According to r2SCAN+rVV10, the band of the O-H stretch of hydrogen-bonded OH bonded to Si (one mode per cell) at the reacting site after the step O-HfBr3* + H2S → O-HfBr2(SH)* + HBr (earlier: HfBr4 binds at O-H and loses Br as HBr) on α-cristobalite SiO2(101) with 4.9 single silanols per nm² (1.6 nm² cell) (remark: the product may have lower forms) has a mean length of the bonds involved in the stretch of 0.980 Å, a Cartesian harmonic force constant k coupling the two atoms along their bond of 40.2 eV/Å² and a H-bond contact distance between H and S of 2.23 Å.